Calculated properties

Magnéli phase O13Ti7 | r2SCAN+U | lowest optical vibration 103 cm⁻¹
cubic Ca3SnTe4 in Pm-3m, cubic | r2SCAN+rVV10 | lowest optical vibration 5 cm⁻¹ | highest vibration at Γ, with the longitudinal shift 194 cm⁻¹